Simulation summary

1. B2 RbH: r2SCAN formation energy per atom -0.22 eV atom⁻¹; vs measured: RbH (rock-salt, Fm-3m): formation enthalpy = -12 kcal/mol (298 K)
2. LaRuP (space group P4/nmm), (001) surface: r2SCAN E_surf 0.37 J/m2
3. hexagonal 4H-SiC grown at T = 1600 °C (anion share 0.7) and doped to 10^20.1 cm⁻³ with aluminum and to 10^19 cm⁻³ with nitrogen: VASP (PBEsol with hybrid band edges) log₁₀(p/cm⁻³) 16.85, log10 of the compensating charge density in cm⁻³ 18.74, dopant chemical potential relative to saturation 0.400 eV
4. Ag2ZrBr6 (space group R-3): r2SCAN+rVV10 net spin moment 0.00 μ_B/atom
5. ZrRuSi(101) surface (space group #62): PET-MAD, on structures that it relaxed and DFT didn't (remark: on (101), nearest to Si) E_ads(dissociated N2, adjacent fragments, MLIP//MLIP) -0.69 eV
6. Ba2Sr2Cu13 (space group #191): PBE net spin moment 0.00 μ_B/atom
7. ZrBH (space group #166): PBEsol average volume per atom 9.5 Å3/atom
8. LiPbF3 (space group #38): r2SCAN average volume per atom 12.2 Å3/atom
9. SrPdGa3 (space group #63): r2SCAN formation energy per atom -0.66 eV atom⁻¹
10. Mg MOF-74 with Cd on 3 of six sites and F on its rings: our DFT code (PBE-D4) −ΔE_ads(PH3) 82.3 kJ/mol, density ρ 1.30 g/cm^3, diameter of the largest included sphere (D_i) 11.8 Å, pore-limiting diameter (PLD) 10 Å
11. BeZnAl6As8 (space group #156): r2SCAN calculated E_g 0.00 eV
12. Co3V (L12) at V richness 0.8: VASP (PBEsol) average surface energy 3.15 J/m2, work function spread 498 meV, average surface stress f 1.56 N/m
13. Pd2CuAg5 (space group P4/mmm): r2SCAN shear elastic modulus 33 GPa, Young modulus 91 GPa
14. NdNiRuP2(001) surface (space group #129): RPBE DFT (RPBE) adsorption energy for C* 2.39 eV, DFT (RPBE) adsorption energy for O* -1.45 eV, RPBE adsorption energy of C relative to that of O 3.83 eV
15. ZrPdBi (space group F-43m): r2SCAN+rVV10 density ρ 9.92 g/cm^3, cohesive energy (E_coh) 4.81 eV atom⁻¹, N(E_F) 0.692 per eV per atom
16. CuZnS2 (space group P-4m2): r2SCAN formation energy per atom -0.61 eV atom⁻¹